At the DFT (PBE) level, Co2 Fe1 Si1(1 1 0) (Fm-3m) (thickness t = 6.0 Å) shows a γ_surf of 1.95 J m-2.
As measured, Ag (Fm-3m) has a mean surface energy of 1.14 J/m² (crystal-vapour). According to SevenNet-0 (machine-learned potential), hcp Ag(0001) (P6_3/mmc) (thickness t = 9.5 Å) has a γ_surf of 0.73 J m-2.